DFT (r2SCAN) gives Pd$_{2}$RuTe$_{2}$ (space group Ibam, no. 72) a permittivity at 633 nm (ε1) of 5.5 and a permittivity at 633 nm (ε2) of 26.

r2SCAN+U+rVV10 gives Rb$_{3}$Mo$_{2}$Cl$_{9}$ (space group P6$_{3}$/mmc, no. 194) a largest spin moment within a sphere of 2.03 μB and a best other order less best altermagnet of -2.9 meV per magnetic atom.

r2SCAN+rVV10 shifted to the HSE06 gap gives C$_{16}$H$_{16}$N$_{2}$O$_{3}$S (space group P-1, no. 2) a refractive index at long wavelengths of 1.84, an electronic permittivity of 3.38, a refractive index at 589 nm of 1.91, a birefringence at long wavelengths of 0.386, a birefringence at 589 nm of 0.466 and a Abbe number of 13.

r2SCAN+rVV10 predicts that Sc3SbTe2 (space group Immm) has a field gradient Vzz (Sb) of 3.19 ×10²¹ V/m², a field gradient's asymmetry (Sb) of 0.27, a quadrupole coupling size (Sb) of 41.9 MHz, a highest NQR line (Sb) of 12.4 MHz, a field gradient Vzz (Te) of -2.11 ×10²¹ V/m² and a field gradient's asymmetry (Te) of 0.20.

r2SCAN+rVV10 predicts that NaMgBi (space group P4/nmm) has a gap slope with pressure of 107 meV/GPa, a computed gap slope with log volume of -2.93 eV, a computed least direct gap slope with log volume of -3.01 eV and a hydrostatic bulk modulus of 27.4 GPa.

r2SCAN+rVV10 gives Ca$_{2}$PuTe$_{3}$ (space group Immm, no. 71) a field gradient Vzz (Ca) of 0.11 ×10²¹ V/m², a field gradient's asymmetry (Ca) of 0.03, a quadrupole coupling size (Ca) of 0.109 MHz and a highest NQR line (Ca) of 0.023 MHz.

DFT (r2SCAN) gives La$_{3}$MgPt (space group C2/m, no. 12) a shear modulus of 8.4 GPa, a Young's modulus of 23.3 GPa, a Poisson ratio of 0.39, a density of 6.91 g/cm³, a hydrostatic bulk modulus of 33.6 GPa and a universal anisotropy index of 11.

r2SCAN+U gives Ba2Nd2Fe4O11 (space group Cmmm) an elastic constant (C11) of 265 GPa, an elastic constant (C12) of 97.9 GPa, an elastic constant (C13) of 133 GPa, an elastic constant (C22) of 256 GPa, an elastic constant (C23) of 97.1 GPa and an elastic constant (C33) of 257 GPa.